First-principles data

At the r2SCAN+rVV10 level, substitutional Lu on the Ti site (14-fold site) in Ti₂Ni [No. 227] (1 in every 16 substituted) shows a DOS within ~0.4 eV of EF of 1.269 states/eV per atom.
At the DFT-r2SCAN level, a neutral Rh vacancy (site 3 of 4) in Ti2Rh9Zn [P4/mmm] (48-atom cell) shows a DOS within ~0.4 eV of EF of 0.869 states/eV per atom.
According to mBEEF, neutral antisite Pd on the In sublattice (site 2 of 2) in Pt₁₂PdIn₃ [No. 123] (32 atoms per supercell) has a DOS within ~0.4 eV of EF of 0.895 states/eV per atom.
According to DFT-PBEsol, a neutral Rh-on-Ti antisite in Ti2NbRh3 [P4/mmm] (24-atom cell) has a DOS within ~0.4 eV of EF of 0.855 states/eV per atom.
According to DFT-HSE06, substitutional Sc on the Zr site (site 3 of 3) in Hf₂Zr₆CN₇ [No. 2] (1 in every 12 substituted) has a DOS within ~0.4 eV of EF of 0.245 states/eV per atom.
According to r2SCAN+SOC, TiPd7Cu4 [P-3m1] has a DOS within ~0.4 eV of EF of 0.602 states/eV per atom.
At the AM05 level, a neutral Hf vacancy in HfTiZnGa [I-4m2] (32-atom cell) shows a DOS within ~0.4 eV of EF of 0.792 states/eV per atom.
According to rVV10, TaS₂ [No. 12] has a DOS within ~0.4 eV of EF of 0.488 states/eV per atom.
At the DFT-HSE06 level, Mo₄Al₃ [No. 139] shows a DOS within ~0.4 eV of EF of 0.372 states/eV per atom.
According to DFT-r2SCAN, a neutral Te vacancy in La3Bi2Te [P-3m1] (24-atom cell) has a DOS within ~0.4 eV of EF of 0.491 states/eV per atom.
At the DFT-PBEsol level, substitutional Ti on the Ta site in TaIr [No. 141] (1 in every 18 substituted) shows a DOS within ~0.4 eV of EF of 0.594 states/eV per atom.
At the DFT-PBEsol level, Ag substituting for Ru in RuPt [R-3m] (1 in 16) shows a DOS within ~0.4 eV of EF of 1.244 states/eV per atom.
At the DFT-HSE06 level, neutral interstitial H in BaMg₄In₈ [No. 12] (26 atoms per supercell) shows a DOS within ~0.4 eV of EF of 0.336 states/eV per atom.
At the DFT-PBEsol level, neutral antisite Ru on the Si sublattice in Hf₂RuSi₂ [No. 127] (30 atoms per supercell) shows a DOS within ~0.4 eV of EF of 0.476 states/eV per atom.
According to DFT-HSE06, HfPdNiAl [No. 186] has a DOS within ~0.4 eV of EF of 0.422 states/eV per atom.
According to DFT-HSE06, substitutional Mn on the Cr site in Fe₂CrCSn [No. 123] (with 16.7% manganese) has a DOS within ~0.4 eV of EF of 0.268 states/eV per atom, a DOS spin polarization near EF of -4.45 %, a total magnetic moment per cell of 42.19 μB and a largest local magnetic moment (spin contribution) of 3.109 μB.
According to DFT-r2SCAN, a neutral Al monovacancy in Sc₆Al₂CN [No. 225] (40 atoms per supercell) has a DOS within ~0.4 eV of EF of 0.553 states/eV per atom.
At the DFT-HSE06 level, Fe₂RuSn₃ [No. 74] shows a DOS within ~0.4 eV of EF of 0.375 states/eV per atom, a DOS spin polarization near EF of -3.35 % and a largest local magnetic moment (spin contribution) of 2.971 μB.
According to WC, Sc₂CuAl [No. 123] has a DOS within ~0.4 eV of EF of 0.744 states/eV per atom.
According to DFT-HSE06, substitutional Sn on the Ge site (site 2 of 3) in BaSrGe₃ [No. 15] (1 in every 18 substituted) has a DOS within ~0.4 eV of EF of 0.382 states/eV per atom.
At the SOGGA level, Bi substituting for Zr (next to 1 N and 3 O) in Zr8N2O3 [C2/m] (1 in 16) shows a DOS within ~0.4 eV of EF of 0.482 states/eV per atom.
At the DFT-r2SCAN level, a neutral Hf monovacancy (next to 3 Co, 1 Ni and 6 Si) in Hf₃Co₂NiSi₃ [No. 156] (36 atoms per supercell) shows a DOS within ~0.4 eV of EF of 0.521 states/eV per atom, a DOS spin polarization near EF of 0.44 %, a total magnetic moment per cell of 3.648 μB and a largest local magnetic moment (spin contribution) of 1.248 μB.
According to DFT-PBEsol, substitutional In on the Sc site in Sc₂BiSe [No. 166] (1 in every 14 substituted) has a DOS within ~0.4 eV of EF of 0.478 states/eV per atom.
According to optB88-vdW, a neutral Au self-interstitial in MgAu₅Bi [No. 123] (28 atoms per supercell) has a DOS within ~0.4 eV of EF of 0.335 states/eV per atom.